DFT results

## amorphous InZnO_x (In/Zn = 1/1), O atom (bonded to 3 In and 1 Zn; 3.51 Å from the defect) at interstitial H (charge -1; as a hydroxyl; nearest metals Zn at 2.7 Å, In at 2.7 Å, In at 2.8 Å, Zn at 2.8 Å and In at 3.0 Å)
r2SCAN results
remark: such values missed their lab check; a learned potential made the glass; it may ionize in a larger cell; metals trap two of the electrons, and in HSE06 such forms are almost never as stable as charge +1; includes a lasting rearrangement of the glass
oxygen-17 quadrupolar coupling C_Q: 2.34 MHz
EFG tensor asymmetry: 0.44

## ferromagnetic Ni(111) slab with one Ge-for-Ni substitution 2.0 Å below the surface
rev-vdW-DF2 results
vertical offset of Ge above the highest atoms of the clean substrate: -1.98 angstrom
off-center displacement of Ge: 0.02 angstrom
minimum Ge–Ni interatomic distance: 2.47 angstrom
net charge on germanium (Bader partitioning): 0.31 e
change in the slab's magnetic moment: -2.8 μB
maximum host-atom displacement: 0.04 angstrom

## H_i in a-In-Ga-O (In:Ga = 1:5), mean over sites, Fermi level at the conduction band minimum, against ½H2
HISS results
remark: a learned potential made the glass; not checked against measurements
energy of formation for charge state +1: 0.16 eV
defect formation energy for q = -1, with only the hydride counted at q = -1: 0.46 eV

## SiOC(CH3)(CHC(CH3)(O)) adsorbed on Ni/Si-terminated NiSi(010) (axes b < a < c)
optB88-vdW//rev-vdW-DF2 results
remark: the same calculation in rev-vdW-DF2 missed its lab check; some starts fell apart, so it may be short-lived
ΔE_form (ref. CH4(g), H2O(g), SiH4(g), H2(g)): 2.45 eV

## Pca2₁ HfO2 with 6.25% Ti on the cation sites, stress-free, one quasi-random Hf30Ti2O64 cell, uniform polarization reversal with oxygen crossing the cation planes, through Pbcm
HSE06 on r²SCAN+rVV10 geometries results
remark: not checked against measurements
barrier height for polarization switching: 181.4 meV per formula unit

## polar orthorhombic (space group No. 29) Hf0.5Zr0.5O2 co-substituted with Al (3.12% of cation sites) and Ga (3.12% of cation sites) plus compensating O-site vacancies (1.56% of O sites), stress-free, one quasi-random Hf15Zr15AlGaO63 cell
PBEsol results
mean strain-clamped static permittivity, electronic plus ionic: 26.3
clamped static relative permittivity along a (long axis): 21.9
clamped static relative permittivity along b: 27.1
clamped static relative permittivity along the polar axis c: 29.9

## dissociative electron capture by gaseous SiH2ClI to give SiH2I + Cl⁻
B2GP-PLYP-D3(BJ)//ωB97X-D3(BJ) results
remark: not checked against measurements
thermochemical threshold at 0 K: 1.00 eV

## pristine β-Si3N4(0001), O atom (bonded to H and C; donating an H bond to O) of intact adsorbed acetylacetone (enol), coverage 0.67 per nm²
PBEsol ΔSCF on r²SCAN+rVV10 geometries results
remark: its lab check passed, but had no case like this; the surface is metastable, as it has a lower form; at best metastable, as a reacted form is lower; less sure, as electrons probably drifted into a level that the hole pulls down
EB(O 1s) (adsorbate-free surface E_vac = 0, calibrated to one experimental line): 539.70 eV

## gas-phase reaction Al(CH3CH(CH2)CH3)2(CH3O) → Al(CH3CH(CH2)CH3)(CH3O)(CH3) + CH3CHCH2
r²SCAN+rVV10//PBE0-D3(BJ) results
remark: the same calculation in ωB97M-V missed its lab check
molar reaction enthalpy at 298 K: 79.3 kJ mol⁻¹

## bare Cu(111), 1,3-dimethylimidazol-2-ylidene adsorbed, 0.88 nm² cell
r²SCAN+rVV10 results
μ_cell(after adsorption) − μ_cell(before adsorption), positive for the positive end outward: 1.00 e Å
work function change upon adsorption: -2.05 eV
ZPE correction to the adsorption energy: 0.02 eV
entropy change upon adsorption within the harmonic approximation, T = 250 °C, p = 1 bar: -174 J/(mol K)

## ruthenium [P63/mmc], unsupported nanowire of diameter 0.61 nm with its axis along [10-10], made, 10 atoms per repeat
RPBE on rescaled r²SCAN geometries results
remark: not checked against measurements
excess energy with respect to bulk at 0 K: 1.627 eV atom⁻¹
(E − E_bulk)/A at 0 K (A the nominal surface area): 2.86 J m⁻²

## diffusion of subsurface B toward the Al-terminated RuAl(100) surface, 1.4 B atoms/nm², from its most stable site up to 2.15 Å deep to that on the surface
r²SCAN+rVV10 + harmonic transition-state theory on rescaled rev-vdW-DF2 geometries and vibrations results
remark: not checked against measurements; metastable, as a structure with a displaced host atom lies lower
log₁₀(k/s⁻¹) at 200 °C: 2.1
log₁₀(k/s⁻¹) at 300 °C: 4.0
log₁₀(k/s⁻¹) at 400 °C: 5.3

## initially bare TiN(100), after adsorbing 8.4 F per nm², removal of one surface atom as TiF(g), 0.71 nm² cell
RPBE//r²SCAN+rVV10 results
remark: not checked against measurements; an upper bound
removal energy at the easiest site found, with any ligands taken from the surface: 6.31 eV

## monoclinic hafnium oxide, Hf-site vanadium, in its lowest form at each charge
HSE06 results
remark: the supercell may bias an open shell's anisotropy; not checked against measurements
lowest eigenvalue of the elastic dipole tensor in charge state 0 (positive for lattice expansion): -11.3 eV
intermediate principal elastic dipole component, charge 0 (sign convention: positive = expansive): -7.8 eV
maximum eigenvalue of the elastic dipole tensor Pij for q = 0 (positive = expansive): -5.5 eV

## zincblende aluminum phosphide, Al-site Mg, charge -1
PBEsol results
direction-independent on-site spring constant k of magnesium: 7.5 eV/Å²

## non-crystalline In–Ga–Zn oxide with [In]:[Ga]:[Zn] = 3:1:2, In atom (with a share of the trapped electrons; neighbours O at 2.12, 2.14, 2.30 and 2.37 Å; nearest metal In at 2.87 Å; 1.69 Å from the defect) at an O vacancy holding one H (charge -1; as H on metal; the missing O was bonded to 2 In and 2 Zn; nearest metals In at 1.3 Å, In at 1.7 Å, In at 2.8 Å, Zn at 3.8 Å and Ga at 3.8 Å)
HSE06 on r²SCAN geometries results
remark: such values missed their lab check, which had only other elements; a learned potential made the glass; metals trap two of the electrons, and in HSE06 such forms are almost never as stable as charge +1
nuclear quadrupole interaction constant C_Q(¹¹⁵In): 393 MHz
EFG tensor asymmetry: 0.49

## homogeneous gas reaction in which MoOCl4 and Al(CH3)3 swap ligands to yield MoO(CH3)Cl3 and Al(CH3)2Cl
ωB97X-D3(BJ) results
internuclear separation of the reacting Mo–Cl bond in the first reactant: 2.27 angstrom
Mo-Cl Mayer BO (reacting bond, reactant 1): 1.09
Hirshfeld stockholder charge of the first reactant's molybdenum atom: 0.82 e
length of the reacting Al–C bond in the second reactant: 1.96 angstrom
Mayer's bond order for the reacting aluminum-carbon bond in the second-listed reactant: 1.05
q(Al) (Hirshfeld, second reactant): 0.59 e

## amorphous InGaZnO4 (cooled at 270 K/ps), Zn atom (bonded to 4 O; 3.91 Å from the defect) at interstitial H (charge -1; as a hydroxyl; nearest metals Ga at 2.3 Å, Ga at 2.3 Å, Zn at 2.4 Å, Zn at 2.5 Å and In at 3.2 Å)
r2SCAN results
remark: not checked against measurements; a learned potential made the glass; metals trap two of the electrons, and in HSE06 such forms are almost never as stable as charge +1; includes a lasting rearrangement of the glass; without the cell's charged background, about 0.2 eV higher per unit of positive charge; with the core hole its sign may differ
initial-state Zn 1s binding energy relative to the average for zinc in the defect-free film: 0.17 eV
initial-state Zn 1s core-level binding energy shift relative to the same atom in the defect-free structure: 0.07 eV

## gas-phase dissociative ionization e⁻ + PMe2(iPr) → PMe2⁺ + iPr + 2 e⁻
B2GP-PLYP-D3(BJ)//ωB97X-D3(BJ) results
remark: not checked against measurements
thermochemical threshold at 0 K: 10.75 eV

## amorphous SiO2 film surface with an areal OH density of 4.1/nm², (cyclopentadienyl)indium adsorbed on a full inhibitor layer of (dimethylamino)trimethylsilane (bound by SiMe3(NMe2) + H* → SiC3H9* + C2H7N; 2.8 per nm²), 1.45 nm² cell
transition-state theory on r²SCAN+rVV10 results
remark: not checked against measurements; one patch of a glass that a learned potential made; the slab has a lower form; with estimated vibrations
Arrhenius parameter Ea of molecular desorption at 250 °C: 0.32 eV
log10 of the pre-exponential factor for molecular desorption in s⁻¹ at 250 °C: 16.1
log10(k_des/s⁻¹) for molecular desorption at 150 °C: 12.2
log10(k_des/s⁻¹) for molecular desorption at 250 °C: 13.0

## (La,Ge):ZrO2, tetragonal P42/nmc, 12.5% La plus 6.25% Ge cation-site substitution with compensating vacancies on 3.12% of O sites, stress-free, one quasi-random Zr26La4Ge2O62 cell
r²SCAN+rVV10 results
remark: the tetragonal cell is distorted, and is tetragonal only on average
La effective coordination number: 7.6
d_mean(La), bond length: 2.436 angstrom
Zr effective coordination number: 6.6
d_mean(Zr), bond length: 2.151 angstrom
Ge effective coordination number: 4.0
d_mean(Ge), bond length: 1.786 angstrom

## zinc blende GaN with Yb on 8.33% of the cation sites, stress-free, one quasi-random Ga44Yb4N48 cell
HSE06 on r²SCAN+rVV10 geometries results
remark: not checked against measurements
ΔE relative to wurtzite: 30.3 meV per formula unit

## gas-phase dissociative ionization e⁻ + MoEtCl3 → MoCl3 + C2H5⁺ + 2 e⁻
CCSD(T)//ωB97X-D3(BJ) results
remark: not checked against measurements
thermochemical threshold at 0 K: 10.30 eV

## the gas-phase dissociative ionization e⁻ + ZnHCl → ZnCl + H⁺ + 2 e⁻
B2GP-PLYP-D3(BJ)//ωB97X-D3(BJ) results
remark: not checked against measurements
thermochemical threshold at 0 K: 16.86 eV

## a-SiCN:H with 21 at.% H (modeled as Si46N32C26H28), reaction Si-H + H2O → Si-OH + H2 of one molecule with one Si-H bond, at one 1.49 Å bond picked for a low transition state, with the attacked Si bonded to 1 H, 1 N and 2 C, and the leaving H to 1 Si
r²SCAN+rVV10 results
remark: barely checked against measurements; the glass is a bond-switching model; other bonds change too; this glass's gap and easiest reactions may be those of defects; probably about 0.2 eV too low, to judge by coupled cluster on molecules
transition-state energy relative to the gas-phase molecule and pristine glass: 0.89 eV
ΔE‡ relative to the molecule's lowest minimum beside the bond: 1.75 eV

## Sb(OEt)3 adsorbed on hydroxylated α-Al2O3(0001), with 15.3 bridging OH per nm², coverage 0.73 per nm², intact
rev-vdW-DF2//r²SCAN+rVV10 results
remark: not checked against measurements
E_ads (negative for stable adsorption): -1.27 eV

## gaseous Sn2F4 in the saturated vapor over solid Sn2F4, molecules joined by long bonds, space group C2/c, 4 formula units per primitive cell
PBE0-D4//rev-vdW-DF2 results
remark: the same calculation in rev-vdW-DF2 missed its lab check on differences between like compounds; melting and decomposition are ignored
amount fraction at the temperature at which the equilibrium vapour pressure is 1 Torr: 0.47

## single W adatom on suspended graphene with one C vacancy, biaxially stretched by 4%
rev-vdW-DF2 on r²SCAN+rVV10 geometries results
remark: not checked against measurements; leaving the opening costs more
cross-layer diffusion barrier starting at the landing site: 2.71 eV

## Si–C cleavage reaction of Si(CH2SiH3)(OH)2-CH2SiH3 (a cluster modeling SiC or SiCO) with HF in water, 3 further explicit waters, etchant at 1 mol/L, dissociative path
ωB97M-V/SMD//B3LYP-D4 results
remark: this method missed its lab check
relative Gibbs energy of the pre-reactive complex (25 °C, separated reactants as zero): 22.6 kJ mol⁻¹
Gibbs energy of the first transition state relative to the separated reactants (Si-C breaks and H transfer, 25 °C): 147.9 kJ/mol
Gibbs energy of the first intermediate relative to the separated reactants (with the bond broken and nothing in its place, 25 °C): 112.9 kJ/mol
Gibbs free energy of TS2 (2 H transfers) relative to the separated reactants at 25 °C: 132.0 kJ mol⁻¹
relative Gibbs free energy of intermediate 2 at 25 °C (bond broken and not replaced, separated reactants = 0): 127.1 kJ mol⁻¹
ΔG of the product complex vs. separated reactants (25 °C): -87.2 kJ mol⁻¹

## amorphous In-Ga-Zn oxide (In:Ga:Zn = 5:1:3), In atom (bonded to 5 O and 1 H; to 5 O without the defect; 2.42 Å from the defect) at interstitial H (charge -1; as H on metal; nearest metals In at 1.8 Å, In at 2.3 Å, In at 2.4 Å, Zn at 2.7 Å and In at 3.4 Å)
HSE06 on r²SCAN geometries results
remark: such values missed their lab check, which had only other elements; a learned potential made the glass; usually not the lowest form at this charge; includes a lasting rearrangement of the glass
nuclear quadrupole interaction constant C_Q(¹¹⁵In): 379 MHz

## slab model of the tetragonal Hf0.5Zr0.5O2 (001) surface (P42/nmc, free-standing, 6 cation layers), indexed on a 3.6 × 3.6 × 5.2 Å cell, Hf and Zr in alternate planes, with 1 × (3 O replaced by 2 N) on each face per 26 Å² cell
r²SCAN+rVV10 results
remark: not checked against measurements; the film left that phase as it relaxed, and what it became depends on the search
slab excess energy over the bulk crystal and isolated NH3 and H2O at 0 K, divided by the combined area of both faces: 5.044 J m⁻²
formation energy relative to bulk monoclinic P21/c and gas-phase NH3 and H2O at 0 K: 1439.6 meV per cation
ΔE per 3 O → 2 N substitution (vs. bare film, NH3 in, H2O out, negative if favorable): 5.347 eV
size of the vacuum-level shift from one face to the other: 0.00 eV

## interstitial O in amorphous In-Ga oxide (In:Ga = 3:1), at a site where it rests at charge 0 as a peroxide ion, with O bonded to In at 2.18 Å, In at 2.20 Å, In at 2.37 Å, and O bonded to Ga at 2.14 Å, In at 2.19 Å
r2SCAN results
remark: a learned potential made the glass; not checked against measurements, and a related check on crystals missed; the RPA puts such levels lower in energy; one site in one model
transition level ε(0/2-) measured down from the CBM: 0.38 eV